Simulation summary

We ran HSE06 hybrid DFT on Rb3NaAu2BiSb (No. 6) and found that its alloy formation enthalpy from the Pm parent compounds Rb3NaAu2Sb2 and Rb3NaAu2Bi2 is 2.823 meV atom⁻¹.
We ran HSE06 hybrid DFT on the SrRhZn(110) surface (No. 62) (7.7 Å film) and found that its work function Φ is 2.75 eV.
When the Co_{Fe} defect (site 1 of 2) in ε′-iron(I) hydride (6.25% Co) is calculated with PBEsol+DMFT, the largest long-lived d-shell local moment in the paramagnetic state is 1.653 μ_B and the largest instantaneous d-shell magnetic moment is 2.284 μ_B.
When SrCuW2O8 (No. 2) is calculated with r2SCAN meta-GGA, the maximum atom-resolved spin moment is 0.682 μ_B.
We ran HSE06 hybrid DFT on the ordered Mg0.25Hg0.25Zn0.5S(11-20) surface (No. 160) (3.9 Å film) and found that its calculated smallest valence-to-conduction band gap at the same k-point is 3.589 eV.
When a nanosheet of Pb2CdI6 (No. 162) (1 layer) is calculated with r2SCAN+D3(BJ), the ionization energy is 6.53 eV.
When the Ga_{Si} defect in Zr2TaSiC4 (No. 156) (1 in 4) is calculated with PET-OMAD-S (machine-learned potential), the ΔE_sub is 0.51 eV.
When the Y3Ni2Zn(101) surface (No. 123) (6.5 Å film) is calculated with HISS, the work function Φ is 3.49 eV.
We ran r2SCAN meta-GGA on TaMo4CN4 (No. 156) and found that its average DOS within approximately ±0.4 eV of the Fermi level is 0.396 states/eV per atom.
We ran r2SCAN meta-GGA on the Na_{Ca} defect (site 3 of 3) in monocalcium silicate-walstromite (1 in 6) and found that its ΔE_sub is 5.32 eV.
When the copper indium disulfide(11-20) surface (No. 160) (7.8 Å film) is calculated with r2SCAN meta-GGA, the mean nearest-neighbour distance is 2.309 Å, the film thickness measured between the outermost atomic centers is 6.329 Å and the shortest interatomic contact is 2.205 Å.
We ran DFT-LDA on the zinc(II) bromide(110) surface (No. 122) (10.2 Å film) (remark: doubtful: it includes the strain energy of another functional's geometry) and found that its γ_surf is 0.38 J m-2.